Computed values

When WPtCu (space group I4mm) is calculated with GGA-PBEsol (remark: doubtful: two programs disagree under PBEsol), the optical extinction coefficient at a wavelength of 589 nm is 2.787. When tetragonal TaHfGe (space group P4/nmm, No. 129) is calculated with GGA-PBEsol (remark: doubtful: two programs disagree under PBEsol), the optical extinction coefficient at a wavelength of 589 nm is 2.945. When orthorhombic MoTaTi2S8 (space group Pmm2, No. 25) is calculated with r²SCAN+rVV10 (remark: doubtful), the optical extinction coefficient at a wavelength of 589 nm is 0.689. We ran r²SCAN on α-Cr (+1% biaxial strain in the (001) plane, other dimensions held) (remark: doubtful: two programs disagree under PBEsol) and found that its optical extinction coefficient at a wavelength of 589 nm is 4.196 and its optical extinction coefficient at a wavelength of 193 nm is 2.276. We ran r²SCAN on trigonal W2Si (space group P-31m, No. 162) (+2% biaxial strain in the (0001) plane) (remark: doubtful: two programs disagree under PBEsol) and found that its optical extinction coefficient at a wavelength of 589 nm is 2.514. We ran GGA-PBEsol on tetragonal CuAg3S2 (space group I41/a, No. 88) (+1.6% biaxial strain in the (001) plane) (remark: doubtful: two programs disagree under PBEsol) and found that its optical extinction coefficient at a wavelength of 589 nm is 1.270. We ran DD-PBE0 on CO2 (space group R-3m) (at 0.5 GPa) and found that its optical extinction coefficient at a wavelength of 589 nm is 0.000 and its optical extinction coefficient at a wavelength of 193 nm is 0.000. We ran GGA-PBEsol on monoclinic ordered AgCNTe0.75S0.25 (space group Pm, No. 6) (+1.5% biaxial strain in the (001) plane) (remark: doubtful) and found that its optical extinction coefficient at a wavelength of 589 nm is 0.157.